Formula	Symmetry	Method	Result
tetragonal ScGe2NbO8	#119	DFT (LDA)	ΔH_f -2.6 eV per atom
hexagonal RbKNaAs (rubidium potassium sodium arsenide)	#186	DFT (LDA)	mean atomic volume 31 Å³ per atom